DFT results

With HSE, we obtain for a substitutional tellurium atom paired with a substitutional gold atom (TeSi–AuSi) in diamond cubic elemental silicon (Fd-3m) (in its lowest form at each charge) (remark: the spin is unsure; it may have changed its form) a transition level above the valence band top at -1% strain under uniaxial stress along [110] in the most favourable orientation (+1/0) of 0.483 eV.